{"formula": "the reaction Zn(C2H5)* + H* → Zn* + C2H6* on Mo(110)", "xc": "RPBE//rev-vdW-DF2", "remark": "this method puts whole depositions too far uphill", "ΔE_rxn (species adsorbed separately) [eV]": 0.08}
{"formula": "dissociation of adsorbed HCOOH into adsorbed HCOO and H on CO-precovered Ru(0001) (9.8 CO per nm²)", "case": "1.02 nm² surface supercell", "xc": "RPBE//rev-vdW-DF2", "remark": "not checked against measurements", "ΔE_rxn (species adsorbed separately) [eV]": 0.02}